Q: What does r2SCAN give for Mn3Ir in Pm-3n (remark: not the ground state; doubtful)?
A: The density of states within about 0.2 eV of the Fermi level is 1.013 states/eV per atom.

Q: What does r2SCAN+rVV10 give for Ni8Sn in I4/mmm?
A: The magnetic moment is 0.4 μB/atom.

Q: What does r2SCAN give for Cs3WO3F3 in R3?
A: The formation energy is -2.8 eV/atom.

Task: estimate the PBEsol result for BaSc2Te4 in Cccm, orthorhombic.
Answer: formation energy -1.2 eV/atom